Simulation summary

HSE run on α-Al₂O₃ (space group R3̄c), Zn–Y defect pair (Zn(Al)–Y(Al)), charge +1, spin 1, about C1 symmetry, nucleus: O with 4 Al at 1.86 to 2.00 Å, 4.7 Å from the atom with the most spin finished: isotropic ¹⁷O hyperfine coupling a = -5.43 MHz, axial ¹⁷O hyperfine coupling b (A∥ = a + 2b) = -6.08 MHz, quadrupole coupling eQVzz/h of ¹⁷O = 1.54 MHz, field-gradient asymmetry η = 0.83, net spin on the atom (in its Voronoi cell) = 0.067 electrons, net s spin on the atom (in its PAW sphere) = 0.002 electrons
HSE run on monoclinic HfO2 (space group P21/c), C on O's site next to Ta on Hf's site, charge 0, spin 1/2, on the O site with 4 Hf at a mean 2.20 Å, about C1 symmetry, nucleus: O with 4 Hf at 2.14 to 2.23 Å, 2.75 Å from the atom with the most spin (remark: this charge is never the stable one) finished: isotropic ¹⁷O hyperfine coupling a = -5.29 MHz, axial ¹⁷O hyperfine coupling b (A∥ = a + 2b) = -3.12 MHz, quadrupole coupling eQVzz/h of ¹⁷O = -0.72 MHz, field-gradient asymmetry η = 0.41, net spin on the atom (in its Voronoi cell) = 0.018 electrons, net s spin on the atom (in its PAW sphere) = 0.001 electrons
HSE run on monoclinic ZrO2 (space group P21/c), La on Zr's site next to Ta on Zr's site, charge +1, spin 1/2, about C1 symmetry, nucleus: O with 3 Zr at 2.06 to 2.16 Å, 2.79 Å from the atom with the most spin (remark: a lower, rearranged state exists) finished: isotropic ¹⁷O hyperfine coupling a = -3.80 MHz, axial ¹⁷O hyperfine coupling b (A∥ = a + 2b) = -3.78 MHz, net spin on the atom (in its Voronoi cell) = 0.021 electrons, net s spin on the atom (in its PAW sphere) = 0.001 electrons, net p spin on the atom (in its PAW sphere) = 0.018 electrons
PBEsol on HSE06 geometries run on HfZrO4 (space group Pc), Y on Zr's site, polar orthorhombic phase, Hf and Zr in alternate (001) planes, charge +1, spin 1, about C1 symmetry, nucleus: O with 1 Zr at 2.13 Å, 1 Hf at 2.19 Å and 1 Y at 2.38 Å, with the most spin (remark: a lower, rearranged state exists) finished: isotropic ¹⁷O hyperfine coupling a = -9.91 MHz, axial ¹⁷O hyperfine coupling b (A∥ = a + 2b) = -36.9 MHz, quadrupole coupling eQVzz/h of ¹⁷O = -7.49 MHz, net spin on the atom (in its Voronoi cell) = 0.512 electrons
r2SCAN on HSE06 geometries run on periclase (MgO), Ti–Ga defect pair (Ti(Mg)–Ga(Mg)), charge -1, spin 1, about C2v symmetry, nucleus: O with 5 Mg at 2.03 to 2.11 Å and 1 Ti at 2.20 Å, 2.2 Å from the atom with the most spin, mean of 2 alike (remark: in a test radical the isotropic part was over 25% off the all-electron value) finished: isotropic ¹⁷O hyperfine coupling a = -3.27 MHz, axial ¹⁷O hyperfine coupling b (A∥ = a + 2b) = 1.73 MHz